compound & symmetry & method & G [GPa] & Young's modulus of elasticity [GPa] \\
\hline
BaMg2 & P63/mmc & r2SCAN meta-GGA & 14 & 36 \\